DFT results

## interstitial N at the metastable form of the coincidence interface of Si-terminated NiSi2(111) with N-terminated TiN(111), one solute atom per 0.88 nm², with TiN strained -2.8% and -2.8% to fit a 7:12 surface-cell match at 10.9° rotation
PBEsol results
remark: the same calculation in r2SCAN missed its lab check; an idealized interface, with no sites tried inside the TiN; the clean interface may be only metastable; the conductor would break within itself first; the fracture surfaces are metastable
Rice-Wang change in cleavage work per impurity atom (negative when embrittling), impurity left on the TiN side of the cleaved interface: 0.09 eV

## B at the (21-31) twin boundary in hcp Ru, interstitial, 3.21 solute atoms per nm²
PBEsol + Landauer transport results
remark: the same calculation in r2SCAN missed its lab check on pure metals' clean boundaries; may not be converged
excess specific resistance relative to the clean boundary: -0.022 fΩ m²
specific resistance (resistance × area): 0.745 fΩ m²
average electron reflection coefficient: 52.9 %
Landauer G/A: 0.7099 ×10¹⁵ S/m²

## amorphous InGaZnO4, O atom (neighbours Ga at 1.85 Å (which has 4 O), In at 2.08 Å (3 O), In at 2.26 Å (6 O); 3.91 Å from the defect) at an O vacancy holding one H (charge -1; as H on metal; the missing O was bonded to 1 In and 3 Zn; nearest metals Zn at 1.7 Å, Zn at 1.9 Å, Zn at 2.6 Å, In at 3.1 Å and Ga at 3.3 Å)
LAK on r2SCAN geometries results
remark: such values missed their lab check; a learned potential made the glass; metals trap two of the electrons, and in HSE06 such forms are almost never as stable as charge +1
¹⁷O quadrupolar coupling constant C_Q: -3.03 MHz
EFG asymmetry parameter η: 0.65

## amorphous Al2O3 surface with an OH density of 7.2 nm⁻², reaction O-H* + MoO2Cl2 → O-MoO2Cl* + HCl at a full inhibitor layer of CF3C2H4SH (bound by CF3C2H4SH + OH* → C3H4SF3* + H2O; 2.7 per nm²), 1.11 nm² supercell
r2SCAN+rVV10 results
remark: not checked against measurements; one patch of a glass that a learned potential made; the separated products may be too high; the slab has a lower form
overall reaction energy, separated reactants to separated products: -0.41 eV

## Mg_Al–Hf_Al complex at a (10-10)-oriented 180° domain wall in wurtzite-phase AlN, IDB*, zigzag orientation, q = 0, defect components at r1 = (0.333, 0.667, 0) and r2 = (-0.333, 0.333, -0.5) (non-polar parent cell), wall cross-section 93 Å² per defect
HSE06 on r2SCAN+rVV10 geometries results
remark: not checked against measurements
Eb to the domain wall (positive if attractive): 0.053 eV
energy difference between the two domains (absolute value): 0.074 eV

## lutetium-doped ZrO2 in the polar Pca2_1 phase, Lu on 18.8% of cation sites with compensating V_O on 4.69% of O sites, zero pressure, one Zr26Lu6O61 SQS
r2SCAN+rVV10 results
remark: not checked against measurements; the polar phase is strongly distorted
calculated Eg (counting any defect levels): 4.0 eV

## 4H-SiC in P63mc, Ir_i, M_tot = 0 μ_B at q = +1, M_tot = 1 μ_B at q = 0
DD-r2SCAN results
ε(0/1+) − Ev: 1.87 eV
Ec − ε(0/1+): 1.63 eV

## the gas-phase reaction LaCp2(NCO) → LaCp2 + NCO
a collision-limit estimate on ωB97M(2)//PBE0-D3(BJ) results
remark: not checked against measurements
upper bound on log10(k∞/s⁻¹) at 200 °C: -39.7
upper bound on log10(k∞/s⁻¹) at 300 °C: -29.7
upper bound on log10(k∞/s⁻¹) at 400 °C: -22.7

## gas-phase dissociation SiMe3(iBu)⁺ → SiMe3⁺ + iBu
ωB97M-V//ωB97X-D3(BJ) results
remark: not checked against measurements
fragmentation energy at 0 K: 1.19 eV

## rearranged form of amorphous Si3N4 with NH2 and NH, after adsorbing 1.7 HF per nm², reaction HF(g) → HF(surface, split or whole), 1.16 nm² cell
r2SCAN+rVV10 results
remark: not checked against measurements; a rebuilt layer, which a real surface needn't reach; its edge-sharing tetrahedra may be unusually reactive; one patch of a glass that a learned potential made
coverage-averaged reaction energy, 0 → this coverage: -2.76 eV
average reaction energy from 0.9 per nm² to this coverage: -2.62 eV

## Ruddlesden-Popper phase Sr3Ti2O7, (001) thin film, +1% in-plane biaxial strain, I4/mmm, ideal Ruddlesden-Popper setting with a ≤ b
r2SCAN+rVV10 results
remark: not checked against measurements; functionals disagree on whether it's polar
polarization P from ionic displacements and formal charges: 0.0 μC/cm2

## BaAl2Ge2 in Pnma, r2SCAN structure, axes b < a < c
r2SCAN + spin-orbit coupling results
remark: its Fermi surface is small, so slight doping could change this greatly
areal ballistic conductance for transport normal to the (001) plane: 0.0146 ×10¹⁵ S/m²
areal ballistic conductance for transport normal to the (100) plane: 0.0232 ×10¹⁵ S/m²
areal ballistic conductance for transport normal to the (010) plane: 0.0351 ×10¹⁵ S/m²
areal ballistic conductance for transport normal to the (110) plane: 0.0341 ×10¹⁵ S/m²
areal ballistic conductance for transport normal to the (101) plane: 0.0205 ×10¹⁵ S/m²
areal ballistic conductance for transport normal to the (011) plane: 0.0333 ×10¹⁵ S/m²

## otherwise Cl-covered Si(001)-2×1, reaction AsH3(g) → AsH2* + H* (dissociative adsorption) at the two atoms of one dimer (bare Si and bare Si), 2.36 nm² cell
HSE06-D3(BJ)//r2SCAN+rVV10 results
remark: r2SCAN+rVV10 missed its lab check on barriers
activation energy from the adsorbed state: 0.59 eV
transition state energy with respect to the isolated reactants: -0.80 eV
reverse reaction barrier: 1.96 eV

## amorphous In-Ga-Zn-O (In:Ga:Zn = 4:2:3), O atom (of a hydroxyl; neighbours Zn at 2.02 Å (which has 4 O), In at 2.21 Å (6 O), Zn at 2.26 Å (5 O); H at 0.970 Å; 0.97 Å from the defect) at interstitial H (charge +1; as a hydroxyl; nearest metals Zn at 2.5 Å, Zn at 2.7 Å, Zn at 2.8 Å, In at 2.9 Å and Ga at 3.6 Å)
r²SCAN results
remark: not checked against measurements; a learned potential made the glass; without the cell's charged background, about 0.2 eV higher per unit of positive charge; with the core hole its sign may differ
ΔEB(O 1s, initial state) with respect to the pristine-film O average: 0.91 eV
O 1s binding energy shift without final-state effects, relative to the same atom in the absence of the defect: 1.19 eV

## CCHCHCHCHCC + O → CCHCHCCHCC + OH reaction with all species adsorbed on Mo(110)
r2SCAN+rVV10//rev-vdW-DF2 results
remark: not checked against measurements
reaction energy relative to isolated adsorbed species, without coadsorbate interactions: 0.81 eV

## methylated a-SiO2 representing SiOCH, with surface densities of 2.8 nm⁻² for Si-CH3 and 1.4 nm⁻² for OH, reaction O-[C3H9Si]* + RuCpEt(CO)2 → O-Ru(C5H5)(CO)2* + [C3H9Si]Et (RuCpEt(CO)2 = dicarbonyl(cyclopentadienyl)(ethyl)ruthenium) at a full inhibitor layer of (dimethylamino)trimethylsilane (bound by SiMe3(NMe2) + H* → SiC3H9* + C2H7N; 0.7 per nm²), 1.45 nm² supercell
r2SCAN+rVV10 results
remark: not checked against measurements; a higher saddle may lie on the way; a spectator ligand has slipped on or left its metal; one patch of a glass that a learned potential made; the slab may have a lower form
TS energy relative to separated reactants: 3.03 eV
activation barrier from the adsorbed state: 3.65 eV

## single W atom on Se-deficient freestanding monolayer 1T-PtSe2, one Se atom removed from the top surface, transition state for permeation through the layer
r2SCAN+rVV10 results
h above the central plane of the sheet: -1.92 Å
Bader charge on the W atom: 1.03 e
Hirshfeld spin moment of W: 1.96 μB
net spin magnetization: 4 μB
shortest W-Se distance: 2.34 Å
shortest W-Pt distance: 2.81 Å

## α-PbO2-type TiO2 with 1 Sn for Ti in 8 formula units, stress-free
PBEsol results
remark: the same calculation in r2SCAN+rVV10 missed its lab check; these methods wrongly put other TiO2 phases below rutile; the α-PbO2-type cell's phonons weren't tested
energy with the rutile phase taken as zero: -28.5 meV per formula unit

## the reaction CH2CHCH2O* → CH2CHCH2* + O* on Cu(111)
rev-vdW-DF2 results
remark: this method missed its lab check
barrier height from the adsorbed reactant to the transition state: 0.78 eV

## Co(NO)(g) + e⁻ → Co(g) + NO⁻(g)
B2GP-PLYP-D3(BJ)//ωB97X-D3(BJ) results
remark: not checked against measurements; the double hybrid and the other functionals disagree; a ground state's spin is unsure; lacks the spin-orbit correction
thermodynamic threshold (T = 0 K): 0.43 eV

## zinc-blende InP in F-43m, Cd on In's site, charge -1
r²SCAN results
off-center displacement of Cd: 0.00 Å

## wurtzite Al0.75Sc0.25N with Ge on 6.25% of the cation sites and compensating vacancies on 2.08% of the cation sites, stress-free, one quasi-random Al32Sc12Ge3N48 cell
r2SCAN+rVV10 results
(Z*11 + Z*22)/2 of Al, mean, with axis 3 along c: 2.62 e
mean c-axis Born effective charge of Al: 2.72 e
(Z*11 + Z*22)/2 of Sc, mean, with axis 3 along c: 3.00 e
mean c-axis Born effective charge of Sc: 3.29 e
(Z*11 + Z*22)/2 of Ge, mean, with axis 3 along c: 3.13 e
mean c-axis Born effective charge of Ge: 3.39 e

## bare Pt(111) following oxygen adsorption, 11.2 × 10¹⁴ cm⁻² O added, 0.80 nm² surface cell
r2SCAN+rVV10 results
remark: a rebuilt layer, which a real surface needn't reach; r2SCAN+rVV10's magnetism here may be an artefact
pre-modification mean Bader charge of surface Pt that becomes bonded to 2 added O: -0.05 e
mean QTAIM (Bader) atomic charge of surface Pt in the modified surface, 2 added O attached: 0.54 e
⟨d(Pt–Pt)⟩ of the intact back bonds before modification for surface Pt bonded to 2 of the added O atoms: 2.783 Å
final mean length of surviving Pt–Pt back bonds at surface Pt coordinated by 2 added O: 2.860 Å

## Pbcn HfO2 (110) slab in vacuum (4 cation layers), planes indexed using lattice constants 4.9, 5.7, 5.2 Å, after adsorption of 3 H2O on each face of the 39 Å² cell
r2SCAN on r2SCAN+rVV10 geometries results
remark: the same calculation in r2SCAN+rVV10 missed its lab check
surface energy σ (mean of both faces, relative to the crystal and free H2O at 0 K): -0.3 J m⁻²
mean H2O uptake energy per molecule, relative to the adsorbate-free film (negative if downhill): -1.562 eV

## Zr4Al3 in P6/mmm, r2SCAN structure
r2SCAN + spin-orbit coupling + Boltzmann transport with a constant mean free path results
remark: not checked against measurements
three-axis average of the transverse orbital MR at a field-mean free path product of 100 T nm: 1.9 %
three-axis average of the transverse orbital MR at a field-mean free path product of 1000 T nm: 61 %
three-axis-averaged longitudinal orbital magnetoresistance at Bλ = 100 T·nm: 0.56 %
three-axis-averaged longitudinal orbital magnetoresistance at Bλ = 1000 T·nm: 13 %

## slab model of the monoclinic ZrO2 (110) surface (P21/c, free-standing, 8 cation layers), each face with 1 O exchanged for NH per 39 Å²
r2SCAN on r2SCAN+rVV10 geometries results
remark: not checked against measurements
surface energy σ (mean of both faces, relative to the crystal and free NH3 and H2O at 0 K): 2.0 J m⁻²
energy above the monoclinic bulk (space group P21/c), with NH3 and H2O referenced to the free molecules at 0 K: 602.3 meV per cation
reaction energy relative to the bare film per O replaced by NH, with NH3 consumed and H2O released (negative if favorable): 1.230 eV

## bare InAs(110) surface, surface As atom (bonded to 3 In; level with the surface's top heavy atom; one of 6 alike)
r2SCAN ΔSCF on r2SCAN+rVV10 geometries results
remark: its calibration, in a metal, may not carry over
arsenic 3d5/2 ionisation energy referred to the vacuum level and calibrated against one measured line: 45.21 eV

## reaction Al(N(CH3)2)2(Cp)* → Al(N(CH3)2)2* + (Cp)* on Al-terminated γ-TiAl(110)
harmonic transition-state theory on rev-vdW-DF2 results
remark: this method missed its lab check on barriers
200 °C forward rate constant, log10(k/s⁻¹): 10.0
300 °C forward rate constant, log10(k/s⁻¹): 10.5
400 °C forward rate constant, log10(k/s⁻¹): 10.9
log10 of the reverse rate constant in s⁻¹ at 300 °C, per site at unit coverages: 6.5
log10 of the fraction of gas-phase collisions with the surface that lead to reaction at 300 °C: 0.0

## reaction Ru(dmbd)(CO)* → Ru(CO)* + dmbd* on Ru/Si-terminated CsCl-type RuSi(110), dmbd: 2,3-dimethylbutadiene
rev-vdW-DF2 results
remark: this method puts whole depositions too far uphill
reaction energy relative to isolated adsorbed species, without coadsorbate interactions: 1.02 eV

## the reaction CHCHCHCHCH* → CHCHCHCCH* + H* on Si-terminated TaSi2(10-12)
optB88-vdW//rev-vdW-DF2 results
remark: the same calculation in rev-vdW-DF2 missed its lab check; the surface itself rearranges
barrier height from the adsorbed reactant to the transition state: 0.80 eV

## Hf-doped wurtzite Al0.75Sc0.25N with Hf on 18.8% of cation sites and charge-compensating vacancies on 6.25% of cation sites, zero pressure, one Al24Sc12Hf9N48 SQS
r2SCAN+rVV10 results
remark: not checked against measurements
a lattice parameter: 3.425 Å
unit-cell parameter c: 4.618 Å

## [TiF(H2O)5]2+ in water, octahedral, S = 1/2
B3LYP-D4/C-PCM with 12 explicit outer waters results
mean distance from titanium to the coordinated fluorine atoms: 1.840 Å
average Ti–Ow bond distance: 2.108 Å
number of H-bonds donated by the solute to the outer waters: 10
number of HOH···solute hydrogen bonds from the outer waters: 0.00